Simulation summary

Task: estimate the HSE06 on r²SCAN geometries result for a Zn atom (bonded to 4 O at 1.91 to 2.12 Å) in underdense amorphous InGaZnO4 of density 5.53 g/cm³ (defect-free, quenched sample 3) (remark: such values missed their lab check; a learned potential made the glass).
Answer: zinc-67 quadrupolar coupling C_Q 23.4 MHz